Computed values

In2GeSiO7 (Cm) (+2% biaxial strain in the (010) plane) was studied in PBEsol, where its distance from oxygen to the furthest atom in its first coordination sphere equals 1.763 angstrom and its lattice strain perpendicular to the (010) planes equals -2.301 %. Li2GeO3 (Cmc21) (-0.5% biaxial strain in the (010) plane) was studied in PBE, where its distance from oxygen to the furthest atom in its first coordination sphere equals 1.961 angstrom and its lattice strain perpendicular to the (010) planes equals 0.357 %.